First-principles data

* Fe8SbAs2P [Imm2]: SCAN+rVV10 calculated band gap 0.00 eV
* YRh4P3 [P4/mmm]: GGA-PBEsol energy of formation -1.04 eV per atom
* Sn4PbSeTe4 [Cm]: revPBE0 calculated band gap 1.15 eV
* Ca3ZnAl3Ga2 [P-62m]: SevenNet-0 (machine-learned potential) (remark: without LO-TO splitting) top optical phonon 253 cm⁻¹